| Formula | Space group | Method | Result |
|---|---|---|---|
| As3Se2S | P-3m1 | LDA | volume per atom 20.5 Å3/atom |
| MnSrS3 | P6_3mc, No. 186 | HSE06 | magnetic moment 0.60 μB/atom |